{"formula": "kesterite copper zinc tin sulphide", "case": "sulfur-site oxygen (O_S), 1 out of 16", "xc": "r2SCAN+D3(BJ)", "substitution energy [eV]": -0.4}
{"formula": "B11 TiAg", "case": "titanium-site lead (Pb_Ti), 1 out of 16", "xc": "PET-OMat-S (machine-learned potential)", "substitution energy [eV]": 0.8}
{"formula": "In2Ga4Te3S3", "case": "tellurium-site antimony (Sb_Te) (next to 3 Ga) in a sheet, 1 out of 9", "xc": "DFT (r2SCAN)", "remark": "doubtful", "substitution energy [eV]": 1.5}
{"formula": "Ta8Pt", "sg": "Fmmm", "case": "Zr substituting for Ta (next to 8 Ta), 1 in 32", "xc": "hybrid DFT (HSE06)", "remark": "doubtful: it includes the strain energy of another functional's geometry", "substitution energy [eV]": 0.7}
{"formula": "orthorhombic intermetallic Sr2Ni4Ga3Sn", "sg": "#21", "case": "nickel-site zinc (Zn_Ni) (site 2 of 3), 1 out of 12", "xc": "PET-OMat-S (machine-learned potential)", "substitution energy [eV]": 0.2}
{"formula": "triclinic lanthanum copper phosphide (La2Cu2P3)", "sg": "#2", "case": "phosphorus-site carbon (C_P) (8-fold site), 1 out of 12", "xc": "DFT-PBEsol", "substitution energy [eV]": 3.3}
{"formula": "orthorhombic silver manganese titanium sulfide (AgMnTiS4)", "sg": "#74", "case": "silver-site platinum (Pt_Ag), 1 out of 4", "xc": "DFT-PBEsol", "substitution energy [eV]": 0.1}
{"formula": "rhombohedral Na2MnTeO6", "sg": "#146", "case": "manganese-site iron (Fe_Mn), 1 out of 4", "xc": "r2SCAN+rVV10", "substitution energy [eV]": 2.5}
{"formula": "zinc-blende indium monophosphide", "case": "indium-site tantalum (Ta_In), 1 out of 16", "xc": "MS-B86bl", "remark": "doubtful: it includes the strain energy of another functional's geometry", "substitution energy [eV]": 1.6}
{"formula": "Ca2PtNiN", "sg": "P4/mmm", "case": "Sn substituting for Pt, 1 in 6", "xc": "r2SCAN+SOC", "substitution energy [eV]": 0.9}
{"formula": "tetragonal intermetallic Ir2PtNiAl4", "sg": "#99", "case": "iridium-site cobalt (Co_Ir) (8-fold site), 1 out of 8", "xc": "DFT (LDA)", "remark": "doubtful: it includes the strain energy of another functional's geometry", "substitution energy [eV]": 0.6}
{"formula": "HfNbSn2S8", "sg": "P3m1", "case": "Te substituting for S (site 7 of 8), 1 in 24", "xc": "r2SCAN+D3(BJ)", "remark": "doubtful: the cells may differ in a second way, such as a distortion that only some of them made, so their differences needn't come from the stated change", "substitution energy [eV]": 1.1}
{"formula": "trigonal cadmium mercury zinc sulfide (Cd3HgZn2S6)", "sg": "#156", "case": "sulfur-site phosphorus (P_S) (site 5 of 6), 1 out of 18", "xc": "SevenNet-l3i5 (machine-learned potential)", "substitution energy [eV]": 1.3}
{"formula": "tetragonal barium niobium oxide (BaNb7O9)", "sg": "#123", "case": "niobium-site sodium (Na_Nb) (site 1 of 3), 1 out of 14", "xc": "SevenNet-0 (machine-learned potential)", "substitution energy [eV]": 1.0}
{"formula": "Mg2Si2P3As", "sg": "C2", "case": "Te substituting for As, 1 in 8", "xc": "DFT (r2SCAN)", "substitution energy [eV]": 1.3}
{"formula": "β-zinc diphosphide", "case": "zinc-site copper (Cu_Zn) (site 1 of 2), 1 out of 8", "xc": "PET-OMat-S (machine-learned potential)", "substitution energy [eV]": 0.4}
{"formula": "orthorhombic calcium nickel zinc phosphide (Ca2Ni4ZnP3)", "sg": "#21", "case": "phosphorus-site sulfur (S_P) (5-fold site), 1 out of 9", "xc": "PET-OMAD-S (machine-learned potential)", "substitution energy [eV]": -0.1}
{"formula": "monoclinic strontium lutetium bismuth oxide (Sr2LuBiO6)", "sg": "#14", "case": "lutetium-site yttrium (Y_Lu), 1 out of 4", "xc": "PET-MAD-S 1.6 (machine-learned potential)", "substitution energy [eV]": 0.1}
{"formula": "dinickel orthosilicate spinel", "case": "silicon-site copper (Cu_Si), 1 out of 4", "xc": "DFT (r2SCAN)", "remark": "doubtful", "substitution energy [eV]": 7.4}
{"formula": "tetragonal yttrium cobalt gallium germanide (Y2Co4GaGe3)", "sg": "#115", "case": "gallium-site silicon (Si_Ga), 1 out of 4", "xc": "DFT-PBEsol", "substitution energy [eV]": -0.8}
{"formula": "monoclinic Ti3SiO8", "sg": "#6", "case": "titanium-site bismuth (Bi_Ti) (site 3 of 3), 1 out of 6", "xc": "hybrid DFT (HSE06)", "substitution energy [eV]": 8.7}
{"formula": "tetragonal tungsten iron boride (W2FeB2)", "sg": "#127", "case": "boron-site carbon (C_B), 1 out of 12", "xc": "hybrid DFT (HSE06)", "remark": "doubtful: it includes the strain energy of another functional's geometry", "substitution energy [eV]": 2.3}
{"formula": "Hf2CN", "sg": "R3m", "case": "B substituting for C, 1 in 7", "xc": "MS0", "remark": "doubtful: it includes the strain energy of another functional's geometry", "substitution energy [eV]": 1.5}
{"formula": "orthorhombic La5Ge2Te", "sg": "#69", "case": "germanium-site bismuth (Bi_Ge) (site 2 of 2), 1 out of 8", "xc": "MACE-MPA-0 (machine-learned potential)", "substitution energy [eV]": 0.1}